{"formula": "SrAuScSe3", "sg": "#63", "xc": "DFT-r2SCAN", "volume [Å3/atom]": 24.0}
{"formula": "Rb2InRhO4", "sg": "#164", "xc": "DFT-r2SCAN", "effective mass of electrons [m₀]": 7.30}
{"formula": "Bi3O4F", "sg": "#13", "xc": "GW (G0W0 from r2SCAN)", "theoretical smallest valence-to-conduction band separation at the same k-point [eV]": 4.10, "QP weight at the VBM": 0.77, "CBM quasiparticle weight Z": 0.82, "theoretical band gap including spin-orbit coupling [eV]": 3.69, "theoretical direct band gap with SOC [eV]": 3.93}
{"formula": "YZr3Zn8", "sg": "#156", "xc": "DFT-r2SCAN", "mean net atomic charge of Y from Bader analysis [e]": 1.44, "mean net atomic charge of Zr from Bader analysis [e]": 1.06, "mean net atomic charge of Zn from Bader analysis [e]": -0.58}
{"formula": "Sc6Ni5Ru", "sg": "#65", "xc": "DFT-r2SCAN", "remark": "metallic, and in good metals electrons carry most of the heat", "B/G": 2.54, "compressional wave velocity [km/s]": 5.64, "transverse sound velocity [km/s]": 2.87, "average sound velocity [km/s]": 3.21, "characteristic Debye temperature Θ [K]": 382, "minimum lattice contribution to the thermal conductivity [W/m·K]": 1.0}
{"formula": "(NH4)4HgBr6", "sg": "#128", "xc": "r2SCAN+rVV10", "ΔHf [eV per atom]": -0.59}
{"formula": "Ag6AlSn", "sg": "#123", "xc": "DFT-r2SCAN", "Ag 4d electron count per atom (filled states)": 9.8, "Ag 4d-band center vs. EF (occupied states) [eV]": -5.15, "Al 3p electron count per atom (filled states)": 2.6, "Al 3p-band center vs. EF (occupied states) [eV]": -3.49, "Sn 5s electron count per atom (filled states)": 1.7, "Sn 5s-band center vs. EF (occupied states) [eV]": -7.45}
{"formula": "Mg3Pd2In2", "sg": "#166", "xc": "DFT-r2SCAN", "reflectance at 450 nm [%]": 58, "reflectance at 550 nm [%]": 61, "reflectance at 633 nm [%]": 57, "reflectance at 650 nm [%]": 57}